Calculated properties

formula & case & theory & remark & result \\
\hline
Si(100)-(2×1), with one H on each dimer atom & etch step (*Si)2(*SiH)CF + HF(g) → (*Si)(*SiH)CHF + *SiF (HF breaking the C-Si back bond; C in place of the reacting Si atom), 1.18 nm² cell & r2SCAN+rVV10 & - & vibrational zero-point correction to ΔE‡ with respect to the pre-reaction adsorption complex -0.12 eV; change in zero-point energy from the separated reactants to the transition state -0.05 eV; ΔZPE for reactant adsorption 0.07 eV; ZPE correction to the reaction energy (separated reactants → product) 0.14 eV \\
amorphous SiO2 surface bearing 4.1 Si-CH3 groups per square nanometer & etch step (*O)3Si(CH3) + HF(g) + HF(g) → (*O)2SiF(CH3) + *OH + HF(g) (HF breaking the Si-O back bond, with a second HF as the proton's relay), reacting Si initially has nearest neighbors O at 1.61, 1.64 and 1.66 Å and C at 1.84 Å and loses its bond to the one at 1.66 Å, 1.45 nm² cell & r2SCAN+rVV10 & one patch of a glass that a learned potential made; one site of one small amorphous model & vibrational zero-point correction to ΔE‡ with respect to the pre-reaction adsorption complex -0.04 eV; change in zero-point energy from the separated reactants to the transition state 0.10 eV; ZPE correction to the coadsorption energy of both molecules before reaction 0.14 eV \\